GGA-PBEsol run on solute chlorine at the asymmetric (10 -6 -4 1)/(8 -6 -2 -9) interface between two hcp ruthenium grains misoriented by 70°, lowest-energy configuration found, 3.97 solute atoms/nm² (remark: not checked against measurements; the solute changed the boundary's structure) finished: average E_seg per solute atom with respect to the preferred site in bulk Ru, negative if bound = -3.47 eV